First-principles data

Calculations on an As dangling bond with three Ga back bonds close to the interface of HfO2 on (110) GaAs (1.1 Å into the GaAs from interface 2, the lower (110) face of GaAs against HfO2) with TASK (remark: one site in one model; the same calculation in HSE06 failed its lab check on Si and SiC) yield a transition level above valence band of GaAs (0/-1) of 0.04 eV.